We ran r²SCAN+rVV10 on ZrWTe4 in C2/m and found that its formation energy per atom is -0.48 eV/atom. We ran DFT-r2SCAN on BaTi5Al3 in P21/c and found that its formation energy per atom is -0.28 eV/atom. We ran r²SCAN+rVV10 on NiCoSnS4 in P4122 (non-spin-polarized) and found that its formation energy per atom is -0.38 eV/atom. When ZnSc2GeO6 in P21/m is calculated with r²SCAN+U, the formation energy per atom is -2.90 eV/atom. We ran DFT-r2SCAN on Ba3Ca4Gd3Lu3NiTe12 in R3 and found that its formation energy per atom is -1.64 eV/atom. We ran DFT-r2SCAN on Sr4ON2 in P63/mmc and found that its formation energy per atom is -1.20 eV/atom. When Cu3GaO3 in P1 is calculated with DFT-r2SCAN, the formation energy per atom is -1.04 eV/atom. We ran r²SCAN+U on Ni2HfO5 in Cmcm and found that its formation energy per atom is -1.90 eV/atom. We ran DFT-r2SCAN on SrMoSiO6 in P2/c (non-spin-polarized) and found that its formation energy per atom is -2.80 eV/atom. We ran r²SCAN+U on Y2Mn2O5 in Pbam and found that its formation energy per atom is -2.98 eV/atom. When ScIn3S6 in P-31m is calculated with r²SCAN+rVV10, the formation energy per atom is -1.06 eV/atom. When CaTiP2O6 in P21 is calculated with r²SCAN+U, the formation energy per atom is -2.80 eV/atom. We ran r²SCANh on Mn2BO4 in Pnma and found that its formation energy per atom is -2.30 eV/atom. We ran r²SCAN+rVV10 on V4SiAs4 in P21/m and found that its formation energy per atom is -0.56 eV/atom. When ScSnNbO6 in Pbca is calculated with DFT-r2SCAN, the formation energy per atom is -2.81 eV/atom. We ran DFT-r2SCAN on Ru2WReO8 in Pnn2 and found that its formation energy per atom is -1.60 eV/atom. We ran DFT-r2SCAN on Ga2ZrO3 in P4/nmm and found that its formation energy per atom is -2.27 eV/atom. We ran DFT-r2SCAN on AlRuVO5 in P21/c and found that its formation energy per atom is -2.35 eV/atom. We ran r²SCAN+rVV10 on TiSnO4 in P21/c and found that its formation energy per atom is -2.62 eV/atom. We ran r²SCAN+rVV10 on Mg2Cr3MoTe8 in R-3m and found that its formation energy per atom is -0.52 eV/atom. We ran r²SCAN+rVV10 on Ti2VSiP5 in Pnma and found that its formation energy per atom is -0.81 eV/atom. We ran r²SCAN+rVV10 on BiMnInTe4 in P3m1 and found that its formation energy per atom is -0.39 eV/atom. When Mg2Zn2NiO5 in R-3m is calculated with DFT-HSE06, the formation energy per atom is -1.98 eV/atom. When Ba3B19O7 in P21 is calculated with DFT-r2SCAN, the formation energy per atom is -1.38 eV/atom. When Fe4Ta2O9 in C2 is calculated with r²SCAN+U+rVV10, the formation energy per atom is -2.29 eV/atom. We ran DFT-r2SCAN on SrMg2O3 in C2/m and found that its formation energy per atom is -2.68 eV/atom. We ran r²SCAN+rVV10 on Cs2NaMo3O9F3 in R3 and found that its formation energy per atom is -2.49 eV/atom. We ran r²SCAN+U on Sr2CrTiO6 in Fm-3m and found that its formation energy per atom is -3.05 eV/atom. When Sr2PtPI in R3m is calculated with r²SCAN+rVV10, the formation energy per atom is -1.46 eV/atom. We ran r²SCAN+rVV10 on BiScSe3 in P21/m and found that its formation energy per atom is -1.17 eV/atom. When FeAl3C3 in R3m is calculated with DFT-r2SCAN, the formation energy per atom is 0.07 eV/atom. We ran r²SCAN+rVV10 on Pd2Ir2S5 in P1 and found that its formation energy per atom is -0.40 eV/atom.